formula & symmetry & theory & cell volume per atom [A^3/atom] \\
\hline
monoclinic NaCu$_{3}$Hg$_{2}$Ge$_{2}$S$_{8}$ & C2, monoclinic & PET-MAD-S 1.6 (machine-learned potential) & 21.0 \\
orthorhombic Zr$_{2}$SeS & Imma, orthorhombic & r2SCAN & 19.4 \\